DFT results

Task: estimate the DFT (PBEsol) result for Te substituting for B in Cr2B (I4/mcm) (1 in 8).
Answer: substitution energy E_sub 6.48 eV

Q: What does PET-OMat-S (machine-learned potential) give for a Te substitutional on Se (site 8 of 9) in VPt4SSe9 (P3m1) (1 in 27) (remark: doubtful: it includes the strain energy of another functional's geometry)?
A: The substitution energy E_sub is 0.11 eV.

Task: estimate the DFT (r2SCAN) result for a Ta substitutional on Hf in HfNiAuAl (P-3m1) (1 in 8).
Answer: substitution energy E_sub 1.33 eV

Task: estimate the DFT (PBEsol) result for a Mn substitutional on Mg (site 1 of 2) in dimagnesium silicate (P-3m1) (1 in 12).
Answer: substitution energy E_sub 3.19 eV

Task: estimate the DFT (r2SCAN) result for a Ga substitutional on Pt in PtPd2Ni9 (P4/mmm) (1 in 4).
Answer: substitution energy E_sub -0.62 eV

Q: What does BEEF-vdW give for an O substitutional on B (next to 5 B and 1 C) in rhombohedral B13C2 (1 in 52) (remark: doubtful: it includes the strain energy of another functional's geometry)?
A: The substitution energy E_sub is 0.09 eV.

Task: estimate the r²SCAN+SOC result for Cl substituting for S (site 3 of 3) in AgHg2BS4 (Pmn21) (1 in 16) (remark: doubtful: it includes the strain energy of another functional's geometry).
Answer: substitution energy E_sub 0.57 eV

Task: estimate the hybrid DFT (HSE06) result for a Te substitutional on Se (5-fold site) in Pd3Se4 (P-1) (1 in 20) (remark: doubtful: it includes the strain energy of another functional's geometry).
Answer: substitution energy E_sub -0.10 eV

Task: estimate the DFT (LDA) result for a Ge substitutional on C in B6C (R-3m) (1 in 8) (remark: doubtful: it includes the strain energy of another functional's geometry).
Answer: substitution energy E_sub 0.76 eV

Task: estimate the hybrid DFT (HSE06) result for a Sr substitutional on Ba in BaSn2Ge2 (I4/mmm) (1 in 5).
Answer: substitution energy E_sub 0.55 eV

Q: What does DFT (PBEsol) give for Pb substituting for Sn in Sr2Pt4Ga3Sn (P-4m2) (1 in 4)?
A: The substitution energy E_sub is 0.93 eV.

Q: What does DFT (PBEsol) give for Ru substituting for Nb in rock-salt NbC (Fm-3m) (1 in 16)?
A: The substitution energy E_sub is 3.45 eV.